DFT results

When a Zn atom (bonded to 4 O; 3.38 Å from the defect) at an O vacancy holding one H (charge +1; as H on metal; the missing O was bonded to 1 In, 2 Ga and 1 Zn; nearest metals Ga at 1.7 Å, In at 2.5 Å, Ga at 2.6 Å, Zn at 2.7 Å and Ga at 3.4 Å) in reduced-density amorphous InGaZnO4 (ρ = 5.53 g cm⁻³) is calculated with r²SCAN (remark: not checked against measurements; a learned potential made the glass; without the cell's charged background, about 0.2 eV higher per unit of positive charge; with the core hole its sign may differ), the Zn 1s binding energy shift in the initial-state approximation, relative to the Zn mean in the pristine film is 0.44 eV and the defect-induced initial-state shift in the Zn 1s binding energy of the same atom is -0.18 eV.